Calculated properties

Compound	Space group	Functional	Remark	Pugh's ratio B/G	Longitudinal sound velocity vL [km s⁻¹]	vt [km s⁻¹]	Average speed of sound [km s⁻¹]	Debye temperature (ΘD) [K]	Amorphous limit of the lattice thermal conductivity [W/m·K]
Ca3Ir2Cu2Si4	#71	r²SCAN	metallic, and in good metals electrons carry most of the heat	1.67	5.60	3.24	3.59	406	0.97
Ag2MnSiSe4	I-42m	r2SCAN+rVV10	-	4.44	3.81	1.58	1.79	184	0.46
MgFeRhO4	#91	r2SCAN+U	-	2.72	7.25	3.60	4.04	547	1.7
Y3Ag3HfTe8	R-3m	r2SCAN+rVV10	-	2.88	3.25	1.58	1.78	170	0.37
Sc3TiRu4	#123	r²SCAN	metallic, and in good metals electrons carry most of the heat	2.35	5.84	3.04	3.40	404	1.1
C7H7MnN7O	#9	r2SCAN+rVV10	-	2.38	3.89	2.02	2.26	307	0.92
CaPt4Zn8	#139	r²SCAN	metallic, and in good metals electrons carry most of the heat	2.67	4.18	2.09	2.34	277	0.73
Y5Pd4Cu	#123	r²SCAN	metallic, and in good metals electrons carry most of the heat	2.78	4.32	2.13	2.39	257	0.62
Sc3MgFe2	#123	r²SCAN	metallic, and in good metals electrons carry most of the heat	1.59	5.57	3.26	3.61	401	0.93
Nb5Ga3	I4/mcm	r²SCAN	metallic, and in good metals electrons carry most of the heat	1.79	6.10	3.45	3.84	445	1.1
VPtSi	#62	r²SCAN	-	1.80	5.50	3.11	3.46	423	1.1
Ba2YHfO6	#225	r²SCAN	metallic, and in good metals electrons carry most of the heat	1.86	5.74	3.21	3.57	423	1.1
Sr3P	#166	r2SCAN+rVV10	metallic, and in good metals electrons carry most of the heat	2.77	3.05	1.50	1.69	141	0.26
MgPd3In2	#164	r²SCAN	metallic, and in good metals electrons carry most of the heat	3.32	4.33	2.01	2.26	262	0.71
β-cobalt oxyhydroxide	-	r2SCAN+U	-	2.94	8.23	3.98	4.48	678	2.3
La2YSnN	#123	r2SCAN+rVV10	metallic, and in good metals electrons carry most of the heat	1.75	4.66	2.65	2.95	301	0.65